Calculated properties

When a freestanding HfO2 membrane with (100) faces and 6 cation layers, derived from the antipolar orthorhombic Pbca polymorph (1 oxygen per 26 Å² of each face exchanged for 2 fluorine apiece, indices for lattice parameters 10.0, 5.2 and 5.0 Å) is calculated with LDA on r2SCAN+rVV10 geometries (remark: not checked against measurements), the surface energy (mean of both faces, relative to the crystal and free HF and H2O at 0 K) is 0.55 J/m², the energy relative to the bulk monoclinic (P21/c) phase and free HF and H2O at 0 K is 178.9 meV per cation, the energy of the crystal that it was cut from relative to the bulk monoclinic (P21/c) phase is 28.9 meV per cation, the energy change from the bare film (per O replaced by 2 F, taking up HF and giving off H2O, negative if favorable) is -2.658 eV and the magnitude of the difference between its faces' vacuum levels is 0.00 eV.